Simulation summary

Task: estimate the harmonic transition-state theory on rev-vdW-DF2 result for the reaction Ru(chd)(CO)3* → Ru(CO)3* + chd* on Ru(0001) precovered with 7.5 O per nm² (1.59 nm² cell, chd: 1,3-cyclohexadiene) (remark: this method missed its lab check on clean surfaces' barriers; only an estimate, as no saddle converged; may be too fast, as any rise to the separated fragments isn't counted).
Answer: log10 of the forward rate constant in s⁻¹ at 200 °C -9.0, log10 of the forward rate constant in s⁻¹ at 300 °C -4.5, log10 of the forward rate constant in s⁻¹ at 400 °C -1.3 and decadic logarithm of the reactive sticking coefficient at 300 °C in the absence of blocking by the layer -2.8

Task: estimate the harmonic transition-state theory on optB88-vdW//rev-vdW-DF2 result for MoO2I2(a) + Si(CH3)3(a) → MoO2I(a) + SiI(CH3)3(a) on a Mo(110) surface (remark: the same calculation in rev-vdW-DF2 missed its lab check on barriers).
Answer: 200 °C forward rate constant per site at unit coverages, log10(k/s⁻¹) -9.0, 300 °C forward rate constant per site at unit coverages, log10(k/s⁻¹) -4.9 and 400 °C forward rate constant per site at unit coverages, log10(k/s⁻¹) -2.0